DFT results

Task: estimate the r2SCAN meta-GGA result for HfFePt2 (P4/mmm, no. 123).
Answer: ρλ product along the least favorable axis 18.3 ×10⁻¹⁶ Ω m² and spin polarization of the current -31 %